Within r²SCAN+SOC, Ga5PAs4 (I-4) is found to have a directionally averaged hole effective mass (harmonic mean) of 0.136 m_0.
InGaSe2 (Pmn21) was studied in DFT-PBEsol, where its directionally averaged hole effective mass (harmonic mean) equals 0.352 m_0, its VRH shear modulus G equals 22.34 GPa, its modulus of elasticity (Hill average) equals 54.80 GPa, its Voigt-Reuss-Hill Poisson ratio ν_VRH equals 0.227, its polycrystalline longitudinal sound velocity equals 3.254 km s⁻¹ and its transverse sound velocity v_t of the polycrystalline aggregate equals 1.935 km s⁻¹.
Within vdW-DF-cx, hexagonal AgScO₂ (P6₃/mmc, hexagonal) (+0.5% biaxial strain in the (0001) plane) is found to have a directionally averaged hole effective mass (harmonic mean) of 1.776 m_0, an energy difference ΔE with respect to the unstrained lattice of 0.500 meV/atom and a half-trace of the in-plane stress tensor (compression negative) of 1.151 GPa.
rhombohedral Cd₂Pb₂SSe₃ (R3m, rhombohedral) was studied in DFT-PBEsol, where its directionally averaged hole effective mass (harmonic mean) equals 0.383 m_0.
Within DFT-PBEsol, orthorhombic LuNbO₄ (lutetium niobate) (Pban, orthorhombic) (remark: doubtful) is found to have a directionally averaged hole effective mass (harmonic mean) of 1.787 m_0.
RbCsIn2Se4 (P-6m2) was studied in TM, where its directionally averaged hole effective mass (harmonic mean) equals 0.781 m_0.
Within HSE06+D3(BJ), monoclinic W₄SeS₃Te₄ (Cm, monoclinic) is found to have a directionally averaged hole effective mass (harmonic mean) of 1.077 m_0, a VRH shear modulus G of 44.08 GPa, a modulus of elasticity (Hill average) of 107.2 GPa, a Γ-point frequency of the computational cell's topmost phonon branch of 409.7 cm-1, an excess enthalpy over a mechanical mixture of Pm WSeTe and Pm WSTe of 3.419 meV/atom and a Voigt-Reuss-Hill Poisson ratio ν_VRH of 0.216.
Within vdW-DF3-opt1, monoclinic Al₂Ga₃InP₄As₂ (Cm, monoclinic) is found to have a directionally averaged hole effective mass (harmonic mean) of 0.180 m_0.
monoclinic Ca₂Pb₂IBr₇ (Cm, monoclinic) was studied in rVV10, where its directionally averaged hole effective mass (harmonic mean) equals 0.703 m_0, its VRH shear modulus G equals 7.97 GPa, its modulus of elasticity (Hill average) equals 20.65 GPa and its Voigt-Reuss-Hill Poisson ratio ν_VRH equals 0.295.
trigonal Be₂LiNaP₂ (P3̄m1, trigonal) was studied in optB86b-vdW, where its directionally averaged hole effective mass (harmonic mean) equals 0.458 m_0.
tetragonal GaCd₂NaSe₄ (I4̄2m, tetragonal) was studied in N12, where its directionally averaged hole effective mass (harmonic mean) equals 0.323 m_0.
Within DFT-r2SCAN, monoclinic ZnMgCd₄Se₅Te (Cm, monoclinic) is found to have a directionally averaged hole effective mass (harmonic mean) of 0.357 m_0, a Γ-point frequency of the computational cell's topmost phonon branch of 292.8 cm-1 and an excess enthalpy over a mechanical mixture of Cm Cd₄Zn₂Se₅Te and Cm Cd₄Mg₂Se₅Te of 9.997 meV/atom.
Within BLYP, tetragonal SnSrLi₂Te₄ (I4̄2m, tetragonal) (remark: doubtful: it relaxed to a cell whose proportions differ from the given one's by over 8%) is found to have a directionally averaged hole effective mass (harmonic mean) of 0.692 m_0.
monoclinic TlCaSbBr₂F₄ (C2, monoclinic) was studied in TASK (remark: doubtful), where its directionally averaged hole effective mass (harmonic mean) equals 1.194 m_0.
trigonal Zn₃Cd₃S₅Se (P3m1, trigonal) was studied in DFT-r2SCAN, where its directionally averaged hole effective mass (harmonic mean) equals 0.424 m_0.
Within BLYP, tetragonal SnCdK₂S₄ (I4̄2m, tetragonal) is found to have a directionally averaged hole effective mass (harmonic mean) of 1.186 m_0.